DFT results

Compound & Space group & Method & E$_{f}$ [eV per atom] \\
\hline
Br$_{5}$Ge$_{2}$Li & #44 & r2SCAN+rVV10 & -0.84 \\